Computed values

ωB97M-V//ωB97X-D3(BJ) run on gas-phase protolysis Ir(acac)(CO)2 + HN(CH3)2 → Ir(N(CH3)2)(CO)2 + Hacac, Hacac: acetylacetone (enol), acac: acetylacetonate (remark: this method missed its lab check on activation energies; the saddle lies below the separated products; a lower saddle may exist) finished: activation enthalpy at 298 K (from separated reactants, singlet path) = 94.1 kJ/mol
transition-state theory on r²SCAN+rVV10 run on clean (110) surface of tungsten, reaction HfCp(NMe2)3 → C11H22HfN3* + H* (by C-H scission; HfCp(NMe2)3 = (cyclopentadienyl)tris(dimethylamido)hafnium) at a full inhibitor layer of acetylacetone (enol) (bound by Hacac → C5H7O2* + ½ H2; 2.7 per nm²), less one molecule per cell,, 1.48 nm² periodic slab, gas held at 10 Pa (remark: not checked against measurements; with estimated vibrations) finished: Arrhenius activation energy of the reaction from the adsorbed state (250 °C) = 1.18 eV, log10 of the prefactor of the reaction from the adsorbed state in s⁻¹ (250 °C) = 13.1, log10 of the rate constant of the reaction from the adsorbed state in s⁻¹ (250 °C) = 1.7, log10 of the reverse rate constant in s⁻¹ (250 °C) = 2.1, log10 of the reaction probability per collision (250 °C) = -0.4
ωB97M-V/SMD//B3LYP-D4 run on third intermediate in the aqueous cleavage of the Si-N bond of SiF3-NHSiH3 (a cluster model of silicon nitride) by F⁻ with NH4⁺, 3 further explicit waters, etchant at 1 mol/L, its parts already together, associative path; at this point: adduct finished: Si-N Wiberg bond order (bond to the leaving group) = 0.42, intrinsic atomic orbital charge on the central Si = 1.98 e, intrinsic atomic orbital charge on the leaving N = -0.94 e, Si-O Wiberg bond order (new bond) = 0.44
RPBE//PBE0-D3(BJ) run on the gas-phase reaction AlH3 → AlH2 + H (remark: not checked against measurements) finished: reaction enthalpy at 298 K = 324.2 kJ/mol
DFT (r2SCAN) run on amorphous oxide of In and Zn in the atomic ratio 1:1, In atom (bonded to 5 O at 2.05 to 2.25 Å), defect-free, melt-quenched sample 4 (remark: such values missed their lab check, which had only other elements; a learned potential made the glass) finished: quadrupole coupling C_Q of ¹¹⁵In = 138 MHz, field-gradient asymmetry η = 0.63
HSE06 on r²SCAN geometries run on Ga-doped 3C-SiC (F-43m) with 3.12% of the Si sites substituted (1.5×10²¹ cm⁻³), periodically repeated neutral dopants, lattice constants fixed at the undoped r2SCAN values, no SOC (remark: not checked against measurements) finished: Fermi level below the valence band edge = 0.146 eV, Fermi level below the conduction band edge = 2.303 eV
r²SCAN + Boltzmann transport with a constant mean free path run on rhombohedral NaLi₅Sn₄ [R3m], after r2SCAN structural relaxation (remark: this method missed its lab check) finished: apparent carrier density from the size of the mean Hall coefficient at 295 K = 0.620 ×10²² cm⁻³, Hall mobility at 295 K per nm of mean free path = 2.78 cm²/(V s)
HSE06 on r²SCAN+rVV10 geometries run on RP-structured Sr₃Ti₂O₇, pseudomorphic (001) layer, equibiaxial strain -1%, crystal symmetry I4/mmm (remark: not checked against measurements) finished: calculated band gap = 3.54 eV
HSE06 (relaxed in HSE06) run on Cl occupying the oxygen site in a-InGaZnO₄ cooled from the melt at 270 K/ps, on a fourfold-coordinated O site with Zn (1.87, 1.98 Å) and In (2.08, 2.22 Å) neighbors in the defect-free host (remark: a learned potential made the glass; not checked against measurements; one site in one model; includes a lasting rearrangement of the glass) finished: transition level below conduction band (+1/-1) = -0.24 eV
scalar-relativistic PBE0 run on two-atom system of uncharged Mn and Sn in free space, lowest-energy state found, with respect to the isolated atoms (remark: not checked against measurements) finished: interaction energy (2.2 Å apart) = -0.693 eV, interaction energy (2.4 Å apart) = -1.368 eV
RPBE + dilute-defect thermodynamics run on YSi [Cmcm], off-center Si on Y's site (remark: not checked against measurements) finished: effective formation energy at low temperature (stoichiometric crystal) = 2.58 eV
DFT (r2SCAN) run on wurtzite GaN [P63mc], F on N's site next to F on N's site, in its lowest form at each charge (remark: the pair may not be bound; its two charges lie on unlike sites or axes; not checked against measurements) finished: transition level above valence band (+4/+2) = 0.75 eV, pressure coefficient of the transition level's height above the valence band (+4/+2) = -16 meV/GPa, pressure coefficient of the transition level's depth below the conduction band (+4/+2) = 52 meV/GPa